DFT-PBEsol predicts that AlGa$_2$AsS$_3$ [No. 8] has a volume of 22.4 Å^3/atom.

DFT-PBEsol gives a SnNiSc(110) slab [No. 216] (8.6 Å film) a work function φ of 3.77 eV.